crystal, symmetry, theory, lattice constant a [Å], lattice constant c [Å]
LaPd2As2, I4/mmm, GGA-PBEsol, 4.284, 10.355